## orthorhombic Pt5VTi2 in Ibam
r²SCAN results
net magnetic moment: 0.00 μB per atom

## hexagonal Zr4InN3 in P6_3/mmc
PBEsol results
net magnetic moment: 0.00 μB per atom

## orthorhombic Bi3Pd5Ca2 in Cmc2_1
r2SCAN+rVV10 results
net magnetic moment: 0.00 μB per atom

## rhombohedral KSbTe2 in R-3m
r2SCANh results
net magnetic moment: 0.00 μB per atom

## tetragonal MoLaO4 in I4_1/a
HSE06 results
net magnetic moment: 0.00 μB per atom

## orthorhombic Mo11W12ScO48 in Cmmm
r2SCAN+U results
net magnetic moment: 0.62 μB per atom

## tetragonal Ga2MgSiN4 in I-42m
HSE06+D3 results
net magnetic moment: 0.00 μB per atom

## zircon VScO4
r2SCAN+rVV10 results
net magnetic moment: 0.00 μB per atom

## monoclinic GaIn7O12 in C2/c
r²SCAN results
net magnetic moment: 0.00 μB per atom

## Mn5Co3 in Im-3m
r2SCAN+rVV10 results
net magnetic moment: 1.74 μB per atom

## cubic V5Sr3O12 in Ia-3d
r2SCAN+U results
net magnetic moment: 0.35 μB per atom

## PdPt8 in I4/mmm
r²SCAN results
remark: the magnetic order is undecided
net magnetic moment: 0.32 μB per atom

## BaCdAsF in P4/nmm
HSE06+D3 results
net magnetic moment: 0.00 μB per atom

## trigonal IrFe4Ta in P3m1
r²SCAN results
net magnetic moment: 1.72 μB per atom

## TlGd2CuSe4 in Cmcm
r2SCAN+rVV10 results
net magnetic moment: 0.00 μB per atom

## triclinic Ni8Pb7GeI8O48 in P1
HSE06 results
remark: the magnetic order is undecided
net magnetic moment: 0.11 μB per atom

## rhombohedral Rh12BaSi6 in R-3m
r²SCAN results
net magnetic moment: 0.00 μB per atom

## Dy2Ni2Hg in Cmmm
r²SCAN results
remark: 4f moments left out
net magnetic moment: 0.00 μB per atom

## orthorhombic CrOBr in Pmmn
r2SCAN+U+rVV10 results
remark: the magnetic order is undecided
net magnetic moment: 1.00 μB per atom

## orthorhombic BeHg2Te3 in Imm2
r2SCAN+rVV10 results
net magnetic moment: 0.00 μB per atom

## tetragonal Mo2CaO4 in I-4m2
r2SCANh results
net magnetic moment: 0.00 μB per atom

## cubic In15TaAs16 in I-43m
r2SCAN+rVV10 results
remark: the magnetic order is undecided
net magnetic moment: 0.06 μB per atom

## trigonal AlFe4Ge in P3m1
r²SCAN results
net magnetic moment: 1.58 μB per atom

## CaTiGeO5 in P21/c
HSE06 results
net magnetic moment: 0.00 μB per atom

## triclinic Fe8TaO32P7 in P1
r2SCAN+U results
net magnetic moment: 0.00 μB per atom

## trigonal Mg2K2Si2O7 in P-31m
r²SCAN results
net magnetic moment: 0.00 μB per atom

## tetragonal VO5S in P4/nmm
HSE06 results
remark: the magnetic order is undecided
net magnetic moment: 0.14 μB per atom

## rhombohedral Sc4Sr3O9 in R3
r2SCAN+rVV10 results
net magnetic moment: 0.00 μB per atom

## monoclinic Zn7Cu16GeSi8S32 in Cm
r2SCANh results
net magnetic moment: 0.00 μB per atom

## rock-salt BaSe
r2SCAN+rVV10 results
net magnetic moment: 0.00 μB per atom

## BaCu2O2 in I41/amd
PBEsol results
net magnetic moment: 0.00 μB per atom

## HgZn2Te3 in Cc
HSE06+D3 results
net magnetic moment: 0.00 μB per atom